DFT results

Q: What does DFT (r2SCAN) give for a neutral O vacancy in Mg2TiO4 (Pnma)?
A: The M_tot(with vacancy) − M_tot(pristine) is 0.00 μ_B.

Task: estimate the hybrid DFT (HSE06) result for SrNdGaO₄ (Cmcm) (remark: 4f levels left out).
Answer: computed minimum vertical gap between the valence and conduction bands 4.86 eV

Q: What does r2SCAN+rVV10 give for the (0001) face of Sc₇Zr₂N₆ (P-31m)?
A: The surface energy is 1.7 J/m2.

Task: estimate the hybrid DFT (HSE06) result for Ac₄Be₃O₉ (I2₁3).
Answer: computed minimum vertical gap between the valence and conduction bands 5.37 eV and computed band gap with SOC 5.23 eV

Task: estimate the DFT (r2SCAN) result for LiAg₃Ta₄O₁₂ (Pm).
Answer: compression modulus 159 GPa

Task: estimate the DFT (r2SCAN) result for NiCuSi (P6₃/mmc).
Answer: density 7.44 g/cm³, formation energy with respect to competing phases 51 meV/atom, cohesive energy 4.68 eV atom⁻¹ and DOS(E_F) 0.23 per eV per atom

Task: estimate the DFT (r2SCAN) result for LiMgRhSn (F-43m).
Answer: shear modulus G 48 GPa and Young's modulus 124 GPa

Task: estimate the DFT (r2SCAN) result for Ti₂NS₂ (P-3m1).
Answer: mean atomic volume 15 Å³ per atom

Task: estimate the r2SCAN+rVV10 result for RbSr5Cr8P8 (Amm2).
Answer: magnetic moment per atom 0.0 μ_B/atom

Task: estimate the r2SCAN+rVV10 result for KGaO₂ (R-3m).
Answer: magnetic moment per atom 0.0 μ_B/atom

Task: estimate the DFT (r2SCAN) result for the (10-14) surface of Ac2MgGeO6 (R-3).
Answer: ionization energy 6.1 eV

Task: estimate the hybrid DFT (HSE06) result for ZnSiTeO₆ (P4₂nm).
Answer: computed band gap 3.2 eV